Computed values

PBE+U run on In3CrMn2O9 (indium chromium manganese oxide) (Cmcm) finished: E_form = -2.01 eV per atom
PET-OMat-S (machine-learned potential) run on NiPd intermetallic (P4/nmm) finished: E_form = 0.01 eV per atom
DFT-PBEsol run on Hf3W3Zr2C4 (hafnium tungsten zirconium carbide) (P3m1), +3.6% biaxial strain parallel to (0001), zero out-of-plane strain finished: N(E) within ~0.4 eV of EF = 0.715 states/eV per atom, strain energy = 46.22 meV per atom, mean in-plane stress σ∥ (positive = tensile) = 13.34 GPa
DFT-PBE run on Ga3Al5As8 (gallium aluminum arsenide) (P3m1), +1.2% isotropic strain within the (11-20) plane finished: hole conductivity effective mass (directional harmonic mean) = 0.152 m0, strain energy = 2.916 meV per atom, mean in-plane stress σ∥ (positive = tensile) = 1.639 GPa